First-principles data

A cadmium-on-germanium substitution (CdGe) in spinel magnesium orthogermanate (1/8 substitution) was studied in DFT-r2SCAN, where its energy of substitution equals 6.82 eV.
Within DFT-HSE06, an iron-on-molybdenum substitution (FeMo) (site 3 of 4) in Mo<sub>2</sub>SSe<sub>3</sub> in Pmm2, No. 25 (1/8 substitution) (remark: doubtful: it includes the strain energy of another functional's geometry) is found to have an energy of substitution of 3.19 eV.
A lead-on-titanium substitution (PbTi) in ilmenite-type zinc metatitanate in R-3, No. 148 (1/8 substitution) was studied in DFT-r2SCAN, where its energy of substitution equals 7.81 eV.
An antimony-on-tellurium substitution (SbTe) in tin ditelluride in C2/m, No. 12 (1/16 substitution) was studied in rVV10 (remark: doubtful), where its energy of substitution equals 0.23 eV.
Within DFT-PBEsol, a carbon-on-oxygen substitution (CO) in reidite (zirconium silicate) in I4<sub>1</sub>/a, No. 88 (1/16 substitution) is found to have an energy of substitution of 8.68 eV.
Fe substituting for Rh (next to 8 Rh and 4 Ru) in Ru4Rh5 in I4/mmm (1 in 15) was studied in DFT-r2SCAN, where its energy of substitution equals 0.23 eV.
Within r2SCAN+D3(BJ), a cesium-on-potassium substitution (CsK) (site 2 of 2) in K<sub>4</sub>Zr<sub>5</sub>O<sub>12</sub> in P-3m1, No. 164 (1/8 substitution) is found to have an energy of substitution of 0.71 eV.
Within N12, a bismuth-on-antimony substitution (BiSb) (site 1 of 2) in Sr<sub>8</sub>Sb<sub>5</sub>Te in I-4, No. 82 (1/10 substitution) is found to have an energy of substitution of 0.26 eV.
Li substituting for Zn in B2 YbZn in Pm-3m (1 in 16) was studied in PET-OMat-S (machine-learned potential), where its energy of substitution equals 0.88 eV.
An iridium-on-magnesium substitution (IrMg) in geikielite (magnesium titanate) in R-3, No. 148 (1/8 substitution) was studied in DFT-r2SCAN, where its energy of substitution equals 7.26 eV.
As substituting for Se in Ag2CdSiS3Se in Cm (1 in 4) was studied in SevenNet-l3i5 (machine-learned potential), where its energy of substitution equals 1.25 eV.
A lithium-on-gallium substitution (LiGa) (site 1 of 3) in Sc<sub>4</sub>Ga<sub>3</sub>Ge in Pmm2, No. 25 (1/12 substitution) was studied in DFT-r2SCAN, where its energy of substitution equals 2.13 eV.
Within r2SCAN+D4, a nitrogen-on-oxygen substitution (NO) in cesium trifluoromethoxide in P2<sub>1</sub>/c, No. 14 (1/4 substitution) is found to have an energy of substitution of 5.18 eV.
A niobium-on-vanadium substitution (Nb<sub>V</sub>) in D022 VPd<sub>3</sub> (1/8 substitution) was studied in DFT-r2SCAN, where its energy of substitution equals -0.82 eV.
Within DFT-HSE06, a germanium-on-silicon substitution (GeSi) in Ag<sub>2</sub>ZnSiTe<sub>4</sub> in I-42m, No. 121 (1/5 substitution) (remark: doubtful: it includes the strain energy of another functional's geometry) is found to have an energy of substitution of 0.07 eV.
Within PET-OMAD-S (machine-learned potential), a tantalum-on-molybdenum substitution (Ta<sub>Mo</sub>) in V<sub>2</sub>MoSe<sub>6</sub> in P-1, No. 2 (1/4 substitution) (remark: doubtful: it includes the strain energy of another functional's geometry) is found to have an energy of substitution of -0.36 eV.
Within SG4, a platinum-on-palladium substitution (PtPd) (6-fold site) in Pd<sub>7</sub>ZnAs<sub>2</sub>Te<sub>2</sub> in C2/m, No. 12 (1/28 substitution) (remark: doubtful: it includes the strain energy of another functional's geometry) is found to have an energy of substitution of -0.02 eV.
An aluminum-on-indium substitution (AlIn) (site 3 of 3) in In<sub>3</sub>Ga<sub>3</sub>P<sub>2</sub>Sb<sub>4</sub> in Cm, No. 8 (1/9 substitution) was studied in DFT-r2SCAN, where its energy of substitution equals -0.44 eV.
Within SCAN+rVV10, an arsenic-on-selenium substitution (AsSe) (next to 4 Cd) in Cd<sub>3</sub>Hg<sub>3</sub>S<sub>4</sub>Se<sub>2</sub> in P3m1, No. 156 (1/6 substitution) (remark: doubtful: it includes the strain energy of another functional's geometry) is found to have an energy of substitution of 2.13 eV.
Within DFT-HSE06, a platinum-on-nickel substitution (PtNi) (4-fold site) in Y<sub>2</sub>IrNi<sub>3</sub>Ga<sub>4</sub> in C222, No. 21 (1/9 substitution) is found to have an energy of substitution of -1.27 eV.
Within DFT-HSE06, a nitrogen-on-oxygen substitution (NO) in double perovskite barium ytterbium niobate (1/18 substitution) (remark: doubtful: it includes the strain energy of another functional's geometry) is found to have an energy of substitution of 5.85 eV.
Within r2SCAN+SOC, Hf substituting for Ta in TaRu3Al2 in P4/mmm (1 in 4) is found to have an energy of substitution of -0.15 eV.
A zirconium-on-thorium substitution (ZrTh) in Th<sub>2</sub>Al<sub>2</sub>C<sub>3</sub> in Pnnm, No. 58 (1/8 substitution) was studied in DFT-PBEsol, where its energy of substitution equals 0.40 eV.
A lead-on-tin substitution (PbSn) (site 2 of 2) in MgSn<sub>4</sub>Te<sub>5</sub> in C2/m, No. 12 (1/12 substitution) was studied in N12 (remark: doubtful: it includes the strain energy of another functional's geometry), where its energy of substitution equals -0.11 eV.
Within DFT-HSE06, a tin-on-aluminum substitution (SnAl) in Fe<sub>2</sub>CoAl<sub>4</sub> in I4/mmm, No. 139 (1/16 substitution) is found to have an energy of substitution of 0.99 eV.
A mercury-on-indium substitution (HgIn) (site 6 of 7) in In<sub>7</sub>GaAs<sub>6</sub>Sb<sub>2</sub> in Pm, No. 6 (1/14 substitution) was studied in MACE-MPA-0 (machine-learned potential), where its energy of substitution equals 0.69 eV.
Ir substituting for Pt (site 1 of 7) in Pt11Al5 in P2/m (1 in 22) was studied in r2SCAN+SOC (remark: doubtful: it includes the strain energy of another functional's geometry), where its energy of substitution equals 0.63 eV.
Within r2SCAN+SOC, a rhodium-on-titanium substitution (RhTi) in C11b Ti<sub>2</sub>Pd (1/18 substitution) (remark: doubtful: it includes the strain energy of another functional's geometry) is found to have an energy of substitution of -0.04 eV.
Within optB88-vdW, O substituting for N (5-fold site) in K2BC3N3 in Fdd2 (1 in 12) (remark: doubtful: it includes the strain energy of another functional's geometry) is found to have an energy of substitution of -0.65 eV.
Within OFR2, a palladium-on-rhodium substitution (PdRh) (next to 1 Co and 6 La) in La<sub>6</sub>Rh<sub>2</sub>CoPt in R3, No. 146 (1/8 substitution) (remark: doubtful: it includes the strain energy of another functional's geometry) is found to have an energy of substitution of 0.13 eV.
Within PET-MAD-S 1.6 (machine-learned potential), an iodine-on-selenium substitution (ISe) (site 2 of 2) in Y<sub>8</sub>GaSe<sub>4</sub>S<sub>3</sub> in R-3m, No. 166 (1/8 substitution) is found to have an energy of substitution of 2.25 eV.
An iodine-on-sulfur substitution (IS) in indium monosulfide in Pnnm, No. 58 (1/16 substitution) was studied in MS1 (remark: doubtful: it includes the strain energy of another functional's geometry), where its energy of substitution equals 1.50 eV.